Compound, Space group, Method, Compression modulus [GPa]
SrZn2O3, Cmc21, r²SCAN, 113
Ti3O4, I4/mmm, r²SCAN, 233
Ta2SeS2, P21/m, r²SCAN, 88
Sr2Bi, I4/mmm, r²SCAN, 27
Y4GeS3, R-3m, GGA-PBEsol, 89
Ta6Fe16Ge7, Fm-3m, r²SCAN, 172
CoNi2Sn4, C2/m, r²SCAN, 116
NbVCl6, P-31m, r2SCAN+U+rVV10, 16
ZrNi3Ga2, P63/mmc, r²SCAN, 168
Sc5S7, C2/m, r²SCAN, 90
La3Rh2In3, P-62m, r²SCAN, 71
LiIr2O6, P42/mnm, r²SCAN, 186
thortveitite-type Cd2V2O7, -, r²SCAN, 95
Ga(SH)S, Pna21, r²SCAN, 18
Co2GaAl, Fm-3m, r²SCAN, 178
C4S2F12, P21/c, r2SCAN+D4, 11